Simulation summary

Q: What does WC give for CoNi2Ga3 (space group P4/mmm)?
A: The density of states within about 0.2 eV of the Fermi level is 0.546 states/eV per atom.

Q: What does DFT-LDA give for C12H28NiP2Se4 (space group #14) (P = 1.5 GPa)?
A: The electron effective mass is 2.06 electron masses.

Task: estimate the DFT (PBEsol) result for Mg3MoO6 (space group #146).
Answer: shear modulus (Hill average) 76.39 GPa, Young's modulus (Hill average) 195.8 GPa, elastic constant C11 271.2 GPa, elastic constant C12 111.6 GPa and elastic constant C13 83.99 GPa

Task: estimate the WC result for SrCa2Cu9 (space group R-3m) (-3% biaxial strain in the (0001) plane, other dimensions held).
Answer: density of states within about 0.4 eV of the Fermi level 0.441 states/eV per atom